Simulation summary

Crystal & Space group & Case & Method & Remark & Result \\
\hline
La$_{3}$Sn & Pm-3m & - & DFT-PBEsol & without LO-TO splitting & highest optical phonon frequency at Γ 127 1/cm \\
PtS$_{2}$ & - & atomically thin sheet, +1.2% equibiaxial in-plane strain & rSCAN & - & lowest zone-centre optic mode frequency (negative when imaginary) 294.7 1/cm \\